iodosodalite (Na$_{4}$Al$_{3}$Si$_{3}$O$_{12}$I) by DFT (r2SCAN) => ε$_{∞}$ 2.35, vibrational part of the static dielectric constant 2.89, refr. index 1.53, birefringence 0.000, R (below E$_{g}$) 0.044, electronic contribution to the polarizability 27.1 Å³ per formula unit
Al(OH)$_{2}$I·2H$_{2}$O in C2/c by r2SCAN+rVV10 => heat of formation -1.44 eV/atom
LaLuO$_{3}$ (lanthanum lutetium oxide) in R$\bar{3}$, p-type carriers by r2SCAN with spin–orbit coupling => highest power factor normalised by the relaxation time at 300 K 17 ×10¹⁰ W/(m K² s), highest power factor normalised by the relaxation time at 600 K 17 ×10¹⁰ W/(m K² s), highest power factor normalised by the relaxation time at 900 K 15 ×10¹⁰ W/(m K² s)
orthorhombic PdSe2 in Pbca by r2SCAN+rVV10 => pressure coefficient of the highest-frequency mode 1.1 cm-1/GPa, γ$_{i}$ of the highest-frequency mode 0.12, γ$_{min}$ for phonon modes with ω ≥ 50 cm-1 -1.8, bulk modulus 29 GPa
RhPO$_{4}$ (rhodium phosphate) in Imma by DFT (r2SCAN) => specific heat at constant volume at 298 K 0.480 J/g·K
NaScP2S6 in Fdd2, at 300 K by DFT (r2SCAN) => phonon thermal conductivity along the a axis 0.71 W/m·K, κ$_{L}$,b 1.2 W/m·K, lattice part of the thermal conductivity along c 1.6 W/m·K
CaSn5Se6 in C2/m by HSE06 with spin–orbit coupling => electrical conductivity per relaxation time σ/τ of the undoped material in its most conductive direction at 300 K 0.0011 ×10¹⁸ per Ω m s, electrical conductivity per relaxation time σ/τ of the undoped material in its most conductive direction at 600 K 0.12 ×10¹⁸ per Ω m s, electrical conductivity per relaxation time σ/τ of the undoped material in its most conductive direction at 900 K 0.87 ×10¹⁸ per Ω m s, undoped σ/τ along the second-best conducting axis at 300 K 0.00090 ×10¹⁸ per Ω m s, undoped σ/τ along the second-best conducting axis at 600 K 0.099 ×10¹⁸ per Ω m s, undoped σ/τ along the second-best conducting axis at 900 K 0.73 ×10¹⁸ per Ω m s
BaMg$_{2}$Sb$_{2}$ in P$\bar{3}$m1, calculated at 300 K by r2SCAN+rVV10 => frequency below which phonons contribute 50% of κ$_{L}$ 57 1/cm, frequency below which phonons contribute 90% of κ$_{L}$ 91 1/cm